Formula & Functional & max. Ti-O bond length (adsorbate) [Å] & max. C-O bond length (adsorbate) [Å] \\
\hline
Ti(CH3CH(CH3)O)3(CH3C(CH3)O) adsorbed on Si-terminated C49-TiSi2(021) (axes a < c < b) & rev-vdW-DF2 & 1.99 & 1.47 \\